{"formula": "bare SrO-terminated tetragonal SrTiO3(001) after adsorption of 14.9 HCl per nm²", "case": "removal of one surface atom as TiCl4(g), in-plane supercell area: 1.21 nm2", "xc": "RPBE//r²SCAN+rVV10", "remark": "not checked against measurements; a lower structure may exist; a rebuilt layer, which a real surface needn't reach; an upper bound", "E_rem, lowest value among the sites found, any ligands sourced from the surface [eV]": 2.48}
{"formula": "amorphous phase of Nb2O5", "case": "reaction Nb-O + NH3 → Nb-NH2 + H-O of one molecule with one Nb-O bond, host alone without the guest molecule, one representative 2 Å bond in a 148° Nb–O–Nb linkage, with 6 O ligands on the Nb to be attacked and 2 Nb on the leaving O", "xc": "r²SCAN+rVV10", "remark": "a learned potential made the glass", "Bader charge on the attacked Nb atom [e]": 2.86, "net atomic charge of the leaving O from Bader analysis [e]": -1.09}
{"formula": "(2×1)-reconstructed Si(100) surface with each dimer atom capped by one F", "case": "C atom (in C9H17HfN2; bonded to H, 2 C and Hf; one of 5 alike) of reacted HfCp(NMe2)3 (split into C9H17FHfN2 (with F from the slab, with no bond to the surface) and C2H6N (on Si)), surface concentration Γ = 0.85 nm⁻²", "xc": "r²SCAN ΔSCF on r²SCAN+rVV10 geometries", "remark": "its lab check passed, but had no case like this; other products may be lower", "C 1s binding energy (referenced to the vacuum level of the adsorbate-free surface, calibrated to one measured line) [eV]": 290.41}
{"formula": "amorphous-phase SiO2, θ(F) = 4.1 nm⁻²", "case": "etch step (*O)SiF3 + H(g) → *O• + SiHF3(g) (H• breaking the last Si-O back bond, from the Si side; once the site has reacted with 2 HF), bonded neighbors of one Si in the initial state: F (1.56 Å), F (1.57 Å), F (1.57 Å), O (1.60 Å), lateral cell area 1.45 nm²", "xc": "transition-state theory on HSE06-D3(BJ)//r²SCAN+rVV10", "remark": "this method missed its lab check on barriers; one patch of a glass that a learned potential made; one site of one small amorphous model; other bonds change too; semilocal DFT tends to lower or remove radicals' barriers; the products lie above the transition state; the surface is metastable, as it has a lower form", "log10 of the gas-surface reaction rate per open site in s⁻¹ at 1 Torr and 25 °C, gas phase as the initial state": -31.1, "log10 of the gas-surface reaction rate per open site in s⁻¹ at 1 Torr and 250 °C, gas phase as the initial state": -15.6, "log10 of the gas-surface reaction rate per open site in s⁻¹ at 1 Torr and 600 °C, gas phase as the initial state": -7.3}
{"formula": "hafnon (HfSiO4)", "case": "(Al_Si + H_i) complex, charge +1, spin 1/2, about C1 symmetry, nucleus: Si with 4 O at 1.62 to 1.63 Å, 3.43 Å from the atom with the most spin", "xc": "HSE06", "net spin within the atom's Voronoi cell [electrons]": -0.001, "integrated p spin density inside the atomic PAW sphere [electrons]": -0.001}
{"formula": "In-Ga-Zn oxide (amorphous, 4:1:1 metal atomic ratio)", "case": "Zn atom (bonded to 5 O at 1.92 to 2.28 Å), non-defective cell, melt-quench realization 6", "xc": "HSE06 on r²SCAN geometries", "remark": "such values missed their lab check; a learned potential made the glass", "⁶⁷Zn quadrupole coupling constant (C_Q) [MHz]": -25.6}
{"formula": "alpha-Al2O3", "case": "(Si_Al + H_i) complex, N↑ − N↓ equivalent to 0 μB at q = +2 and 1 μB at q = +1", "xc": "r2SCAN", "remark": "it has rearranged away from the named sites; one charge is never the lowest (negative U); the pair isn't bound at some charges; such energies were too low in their lab check", "vertical optical transition energy for electron ionization at q = +1 [eV]": 6.31, "vertical emission energy for radiative capture of a hole by the defect in charge state +1 [eV]": 0.84}
{"formula": "amorphous Al2O3 film with TiN(001) top and bottom electrodes and 5.2 × 10¹⁴ cm⁻² of extra oxygen", "case": "Al atom (bonded to 4 O at 1.73 to 1.98 Å; 2.1 Å from the defect's centre; 3.6 Å into the amorphous Al2O3 from the electrode's outer plane) at an O vacancy (2.1 Å into the amorphous Al2O3 from the electrode's outer plane) in a stack", "xc": "r2SCAN", "remark": "one small model of the interface; the stack has a lower, rebuilt form", "q_Bader(Al) in the ground state [e]": 2.57, "increase in electron population on the core-hole atom from states within about 1 eV of the Fermi energy": 0.18}